{"compound": "monoclinic Al7BN8", "space_group": "#8", "system": "iridium-for-boron substitution, ordered phase of the alloy", "method": "r²SCAN with HSE06 band edges", "remark": "spin-orbit coupling matters here, and is left out; less sure for a partly filled d or f shell; the host's gap may be too narrow", "(2+/1+) defect level above the top of the valence band [eV]": 1.35, "(2+/1+) defect level below the bottom of the conduction band [eV]": 3.74, "(1+/0) defect level above the top of the valence band [eV]": 1.99, "(1+/0) defect level below the bottom of the conduction band [eV]": 3.10, "(0/1-) defect level above the top of the valence band [eV]": 3.13, "(0/1-) defect level below the bottom of the conduction band [eV]": 1.96}
{"compound": "B-Nb2O5", "system": "selenium-for-oxygen substitution, 8f site, 2-fold Nb coordination, ⟨d⟩ = 1.94 Å", "method": "r²SCAN with HSE06 band edges", "remark": "a charge may not be stable; the host's gap is unsure", "(5+/4+) defect level above the top of the valence band [eV]": 2.35, "(5+/4+) defect level below the bottom of the conduction band [eV]": 1.71}
{"compound": "ceria (CeO2)", "system": "chromium-for-cerium substitution", "method": "DD-RSH-CAM", "remark": "a charge may not be stable; less sure for a partly filled d or f shell; r2SCAN misplaces the host's 4f levels; this method missed its lab check", "(2+/0) defect level above the top of the valence band [eV]": 1.55, "(2+/0) defect level below the bottom of the conduction band [eV]": 3.58}
{"compound": "Hf-substitutional Sc in freestanding ML 1T-HfS2", "method": "rev-vdW-DF2", "remark": "a shallow level, mostly set by the cell's size; depends on the cell's size; such values missed their lab check", "(0/1-) defect level above the top of the valence band [eV]": 0.22, "(0/1-) defect level below the bottom of the conduction band [eV]": 1.00, "(0/-1) charge transition level relative to the vacuum level [eV]": -6.30}
{"compound": "4H-SiC", "system": "hydrogen interstitial defect paired with antisite silicon on the carbon sublattice, C_h site, net magnetic moment 0 μB at q = +1 and 1 μB at q = 0, not the lowest-energy form but a metastable one at q = +1", "method": "HISS", "remark": "one charge is never the lowest (negative U); this method missed its lab check", "(1+/0) defect level above the top of the valence band [eV]": 2.33, "(1+/0) defect level below the bottom of the conduction band [eV]": 1.35}
{"compound": "cubic Zn4SeS3", "space_group": "#215", "system": "tin-for-sulfur substitution, ordered phase of the alloy", "method": "HSE06", "remark": "the host's gap may be too narrow", "(4+/2+) defect level above the top of the valence band [eV]": 0.60, "(4+/2+) defect level below the bottom of the conduction band [eV]": 2.44, "(2+/1+) defect level above the top of the valence band [eV]": 0.81, "(2+/1+) defect level below the bottom of the conduction band [eV]": 2.22, "(1+/0) defect level above the top of the valence band [eV]": 1.32, "(1+/0) defect level below the bottom of the conduction band [eV]": 1.71}
{"compound": "F substitutional at the Te site of freestanding single-layer 2H-MoTe2", "method": "HSE06", "remark": "the defect holds the carrier little better than the perfect sheet does; a charge is only barely stable; such values missed their lab check", "(0/1-) defect level above the top of the valence band [eV]": 1.44, "(0/1-) defect level below the bottom of the conduction band [eV]": 0.13, "(0/-1) charge transition level relative to the vacuum level [eV]": -3.78, "(1-/2-) defect level above the top of the valence band [eV]": 1.84, "(1-/2-) defect level below the bottom of the conduction band [eV]": -0.27, "(-1/-2) charge transition level relative to the vacuum level [eV]": -3.38}
{"compound": "HfZrO4", "space_group": "#7", "system": "oxygen self-interstitial paired with a tantalum-for-hafnium substitution, alloy with ordered site occupancies, energetically preferred defect structure taken separately for each charge", "method": "r²SCAN", "remark": "not checked against measurements", "(1+/1-) defect level above the top of the valence band [eV]": 1.29, "pressure coefficient of the (+1/-1) transition level relative to the valence band maximum [meV/GPa]": -2, "rate of change with pressure of E_C − E_T for the (+1/-1) level [meV/GPa]": 15}
{"compound": "cubic Ga7AlAs8", "space_group": "#216", "system": "beryllium-for-aluminum substitution, ordered phase of the alloy", "method": "HSE06 + a hydrogenic model with r²SCAN's band mass", "remark": "spin-orbit coupling matters here, and is left out; not checked against measurements", "(0/1-) defect level above the top of the valence band [eV]": 0.04, "(0/1-) defect level below the bottom of the conduction band [eV]": 1.45}
{"compound": "cubic Ga3AlP4", "space_group": "#215", "system": "ruthenium-for-aluminum substitution, ordered phase of the alloy", "method": "G0W0@r²SCAN + r²SCAN relaxation energies", "remark": "less sure for a partly filled d or f shell; not converged with the cell's size; not checked against measurements", "(1+/0) defect level above the top of the valence band [eV]": 1.21}
{"compound": "monoclinic HfO2", "space_group": "#14", "system": "hydrogen interstitial defect paired with a hafnium vacancy, μ_tot(q = +1) = 0 μB, μ_tot(q = 0) = 1 μB, q = 0 in a metastable atomic configuration", "method": "r²SCAN", "remark": "this method missed its lab check", "(1+/0) defect level above the top of the valence band [eV]": 0.79, "(1+/0) defect level below the bottom of the conduction band [eV]": 3.80}
{"compound": "hexagonal GaN", "system": "hydrogen interstitial defect paired with a fluorine-for-nitrogen substitution, total spin moment of 0 μB in the +3 charge state and 1 μB in the +2 charge state", "method": "HSE06", "remark": "one charge is never the lowest (negative U); the pair isn't bound at some charges", "(3+/2+) defect level above the top of the valence band [eV]": 2.58, "(3+/2+) defect level below the bottom of the conduction band [eV]": 0.63}
{"compound": "Ni interstitial in a-Al3O3N", "system": "average of the lowest-energy sites of the cells", "method": "DD-PBE0 on r²SCAN geometries", "remark": "not checked against measurements; a learned potential made the glass", "(3+/2+) defect level above the top of the valence band [eV]": 1.20, "(2+/1+) defect level above the top of the valence band [eV]": 2.81, "(1+/0) defect level above the top of the valence band [eV]": 4.12, "(0/1-) defect level above the top of the valence band [eV]": 4.89}
{"compound": "cassiterite (SnO2)", "system": "copper-for-tin substitution, total spin moment of 2 μB in the -1 charge state and 1 μB in the -2 charge state", "method": "r²SCAN", "remark": "one charge would lose its carrier to a band; this method missed its lab check", "(1-/2-) defect level above the top of the valence band [eV]": 2.15, "(1-/2-) defect level below the bottom of the conduction band [eV]": -0.38}
{"compound": "rock-salt PbSe", "system": "fluorine-for-selenium substitution", "method": "r²SCAN+rVV10 with HSE06 band edges + a hydrogenic model with r²SCAN's band mass", "remark": "spin-orbit coupling matters here, and is left out; this method missed its lab check", "(1+/0) defect level above the top of the valence band [eV]": 0.72, "(1+/0) defect level below the bottom of the conduction band [eV]": 0.00}
{"compound": "rhombohedral AlF3", "system": "manganese interstitial defect", "method": "DD-RSH-CAM", "remark": "a lower state may be missing; less sure for a partly filled d or f shell; a charge may not be stable; the carriers may be the host's own; the host's gap may be too wide; the guest may have taken a host atom's site; this method missed its lab check", "(4+/3+) defect level above the top of the valence band [eV]": 1.51, "(4+/3+) defect level below the bottom of the conduction band [eV]": 14.02}
{"compound": "α-quartz GeO2", "space_group": "#152", "system": "oxygen vacancy, μ_tot(q = +1) = 1 μB, μ_tot(q = 0) = 0 μB, q = 0 in a metastable atomic configuration", "method": "HISS", "remark": "one charge is never the lowest (negative U); this method missed its lab check", "(1+/0) defect level above the top of the valence band [eV]": 4.47, "(1+/0) defect level below the bottom of the conduction band [eV]": 2.44}
{"compound": "cristobalite-like GeSe2", "space_group": "#122", "system": "copper-for-germanium substitution", "method": "G0W0@r²SCAN + r²SCAN+rVV10 relaxation energies", "remark": "less sure for a partly filled d or f shell; a charge may not be stable; an unsure finite-size correction; not converged with the cell's size; not checked against measurements", "(2-/3-) defect level above the top of the valence band [eV]": 2.55}
{"compound": "diamond cubic Si", "system": "carbon interstitial defect paired with tellurium at a substitutional site, total spin moment of 0 μB in the +2 charge state and 1 μB in the +1 charge state", "method": "r²SCAN", "remark": "this method missed its lab check", "(2+/1+) defect level above the top of the valence band [eV]": 0.09, "(2+/1+) defect level below the bottom of the conduction band [eV]": 0.68}
{"compound": "beta-Si3N4", "system": "nitrogen vacancy paired with a carbon-for-silicon substitution, 3-fold Si-coordinated N site, mean distance 1.74 Å, total magnetic moment 1 μB for q = -2 and 0 μB for q = -3, metastable configuration for q = -3", "method": "HISS", "remark": "the same atoms are lower as another defect; this method missed its lab check", "(2-/3-) defect level above the top of the valence band [eV]": 6.37, "(2-/3-) defect level below the bottom of the conduction band [eV]": 0.26}
{"compound": "bixbyite In2O3", "space_group": "#206", "system": "tin-for-indium substitution paired with a nitrogen-for-oxygen substitution, lowest-energy configuration for each charge state", "method": "HSE06", "remark": "not checked against measurements", "(1+/0) defect level above the top of the valence band [eV]": 1.38, "pressure coefficient of the (+1/0) transition level relative to the valence band maximum [meV/GPa]": -4, "rate of change with pressure of E_C − E_T for the (+1/0) level [meV/GPa]": 41}
{"compound": "tetragonal Zn2SnO4", "space_group": "#91", "system": "arsenic interstitial defect", "method": "DD-RSH-CAM + a hydrogenic model with r²SCAN's band mass", "remark": "a lower state may be missing; the host's gap may be too wide; this method missed its lab check", "(1+/0) defect level above the top of the valence band [eV]": 4.75, "(1+/0) defect level below the bottom of the conduction band [eV]": 0.03}
{"compound": "β-Ga2O3", "system": "oxygen vacancy paired with a nitrogen-for-oxygen substitution, O sites: CN = 4 to Ga, d_avg = 2.01 Å, and CN = 3 to Ga, d_avg = 1.87 Å, M = 1 μB (q = 0), 0 μB (q = -1), metastable at q = 0", "method": "HISS", "remark": "one charge is never the lowest (negative U); this method missed its lab check", "(0/1-) defect level above the top of the valence band [eV]": 2.99, "(0/1-) defect level below the bottom of the conduction band [eV]": 2.40}
{"compound": "wurtzite BeO", "system": "boron-for-beryllium substitution, μ_tot(q = -2) = 1 μB, μ_tot(q = -3) = 0 μB, q = -3 in a metastable atomic configuration", "method": "HSE06", "remark": "it has rearranged away from the named sites; one charge is never the lowest (negative U)", "(2-/3-) defect level above the top of the valence band [eV]": 8.29, "(2-/3-) defect level below the bottom of the conduction band [eV]": 1.28}
{"compound": "rhombohedral perovskite LaAlO3", "system": "oxygen vacancy paired with a calcium-for-lanthanum substitution, lowest-energy configuration for each charge state", "method": "r²SCAN", "remark": "not checked against measurements", "(1+/0) defect level above the top of the valence band [eV]": 3.02}
{"compound": "2H-AlN", "system": "nitrogen vacancy paired with a germanium-for-aluminum substitution, μ_tot(q = -1) = 1 μB, μ_tot(q = -2) = 0 μB, q = -2 in a metastable atomic configuration", "method": "r²SCAN", "remark": "one charge is never the lowest (negative U); this method missed its lab check", "(1-/2-) defect level above the top of the valence band [eV]": 4.64, "(1-/2-) defect level below the bottom of the conduction band [eV]": 0.26}
{"compound": "fluorite CaF2", "system": "bismuth-for-calcium substitution", "method": "G0W0@r²SCAN + r²SCAN relaxation energies", "remark": "spin-orbit coupling matters here, and is left out; an unsure finite-size correction; the host's gap may be too narrow; not converged with the cell's size; not checked against measurements", "(2-/3-) defect level above the top of the valence band [eV]": 9.49}
{"compound": "cubic Mg3CdTe4", "space_group": "#215", "system": "silver-for-cadmium substitution, ordered phase of the alloy", "method": "HSE06", "remark": "spin-orbit coupling matters here, and is left out; less sure for a partly filled d or f shell; the host's gap may be too narrow", "(0/1-) defect level above the top of the valence band [eV]": 0.53, "(0/1-) defect level below the bottom of the conduction band [eV]": 2.23}
{"compound": "ferroelectric LiNbO3", "space_group": "R3c", "system": "Pt on Nb's site", "method": "r²SCAN with HSE06 band edges", "remark": "spin-orbit coupling matters here, and is left out; a charge may not be stable; less sure for a partly filled d or f shell; an unsure finite-size correction; the carriers may be the host's own; the host's gap is unsure", "(5+/4+) defect level above the top of the valence band [eV]": 0.40, "(5+/4+) defect level below the bottom of the conduction band [eV]": 4.63}
{"compound": "triclinic Ge4SeS3", "space_group": "#2", "system": "nickel interstitial defect, ordered phase of the alloy", "method": "HSE06", "remark": "a lower state may be missing; less sure for a partly filled d or f shell; this method missed its lab check", "(2+/1+) defect level above the top of the valence band [eV]": 0.38, "(2+/1+) defect level below the bottom of the conduction band [eV]": 1.25, "(1+/0) defect level above the top of the valence band [eV]": 0.92, "(1+/0) defect level below the bottom of the conduction band [eV]": 0.72}
{"compound": "alpha-Al2O3", "system": "tin-for-aluminum substitution, total spin moment of 1 μB in the 0 charge state and 0 μB in the -1 charge state", "method": "DD-r²SCAN", "remark": "one charge is never the lowest (negative U)", "(0/1-) defect level above the top of the valence band [eV]": 6.95, "(0/1-) defect level below the bottom of the conduction band [eV]": 3.20}
{"compound": "wurtzite CdSe", "system": "potassium-for-cadmium substitution", "method": "r²SCAN+rVV10 with HSE06 band edges + a polaron self-interaction correction", "remark": "spin-orbit coupling matters here, and is left out; this method missed its lab check", "(0/1-) defect level above the top of the valence band [eV]": 0.52, "(0/1-) defect level below the bottom of the conduction band [eV]": 1.06}